DFT results

At the SevenNet-0 (machine-learned potential) level, a neutral yttrium-on-barium antisite defect in Ba2YHfO6 in Fm-3m (40-atom supercell, elemental reference states) shows a formation energy of -1.11 eV.

At the DFT-PBEsol level, a neutral zinc vacancy in Cs4ZnAs2 in R-3m (28-atom supercell, elemental reference states) shows a formation energy of 1.36 eV.

At the optB88-vdW level, a neutral palladium-on-bismuth antisite defect in Ti2Pd2GaBi in I-42d (24-atom supercell, elemental reference states) (remark: doubtful: it includes the strain energy of another functional's geometry) shows a formation energy of 1.12 eV.

According to DFT-r2SCAN, a neutral Bi-on-Ni antisite in NiBiSe in P213 (24-atom cell, from the pure elements) has a formation energy of 2.24 eV.

At the SCAN+rVV10 level, a neutral C vacancy (next to 6 Ti) in ZrTi3C2S2 in P3m1 (32-atom cell, from the pure elements) (remark: doubtful: it includes the strain energy of another functional's geometry) shows a formation energy of 3.16 eV.

According to MACE-MPA-0 (machine-learned potential), a neutral silicon vacancy (next to 2 Si, 2 Ti, 4 V and 3 Zr) in Zr3Ti3V4Si6 in Amm2 (32-atom supercell, elemental reference states) has a formation energy of 3.51 eV.

According to DFT-r2SCAN, a neutral O interstitial in Nb4V2CN5 in P3m1 (48-atom cell, from the pure elements) has a formation energy of 3.63 eV.

At the r2SCAN+SOC level, a neutral silicon-on-aluminum antisite defect in LaAl2Si2 in I4/mmm (45-atom supercell, elemental reference states) shows a formation energy of 1.16 eV.

At the DFT-HSE06 level, a neutral barium vacancy in BaMg4GeSi2 in P4/mmm (32-atom supercell, elemental reference states) (remark: doubtful: it includes the strain energy of another functional's geometry) shows a formation energy of 3.35 eV.

At the DFT-HSE06 level, a neutral zinc-on-zirconium antisite defect in Zr4ZnGa in P4/mcc (24-atom supercell, elemental reference states) (remark: doubtful: it includes the strain energy of another functional's geometry) shows a formation energy of 0.74 eV.

At the MACE-MPA-0 (machine-learned potential) level, a neutral calcium vacancy (next to 3 Ca, 1 La and 12 Pt) in Ca3LaPt8 in P1 (36-atom supercell, elemental reference states) shows a formation energy of 2.13 eV.

At the rev-vdW-DF2 level, a neutral rhodium vacancy in ScRh2NiB in P4/mmm (30-atom supercell, elemental reference states) (remark: doubtful: it includes the strain energy of another functional's geometry) shows a formation energy of 1.83 eV.

According to DFT-r2SCAN, a neutral Sb vacancy (site 3 of 3) in Ga2Al5As4Sb3 in R3m (42-atom cell, from the pure elements) (remark: doubtful) has a formation energy of 3.11 eV.

At the DFT-r2SCAN level, a neutral gallium-on-zinc antisite defect in Ca2ZnGa6 in C2/m (36-atom supercell, elemental reference states) shows a formation energy of -0.01 eV.

According to MACE-MPA-0 (machine-learned potential), a neutral manganese-on-arsenic antisite defect (next to 6 Ti) in MnTi3C2As2 in P3m1 (32-atom supercell, elemental reference states) has a formation energy of 1.96 eV.

According to PET-OMat-S (machine-learned potential), a neutral tantalum vacancy (site 1 of 2) in Ta3Sn in P4/mmm (Sn-rich limit, 32-atom supercell) has a formation energy of 2.26 eV.